| formula | functional | preferred charge state when the Fermi level lies at the middle of the band gap [e] |
|---|---|---|
| W vacancy in freestanding monolayer 2H-WSe2 | rev-vdW-DF2 | 0.00 |